DFT results

VScF$_{6}$ in No. 225; the filling of voids (a learned potential's choice of filling); lithium uptake in atoms per formula unit: 1
NpNiGa5 in P4/mmm; the filling of voids (a learned potential's choice of filling); lithium uptake in atoms per formula unit: 1